According to DFT-HSE06, Sc2O (P63mc) (cell parameters taken from Sc2N) has an electronic density of states near the Fermi level (within about 0.2 eV) of 0.681 states/eV per atom. At the GAM level, BaN2 (I4/mmm) shows an electronic density of states near the Fermi level (within about 0.2 eV) of 0.632 states/eV per atom, a Fermi velocity averaged over the Fermi surface of 4.827 10⁵ m/s, a free-carrier plasma energy averaged over all directions of 4.691 eV, an intraband plasma energy for polarisation parallel to the basal plane of 3.917 eV, a bare c-axis plasma frequency ωp,c of 5.944 eV and a (ρλ)_avg over directions of 11.94 10⁻¹⁶ Ω m².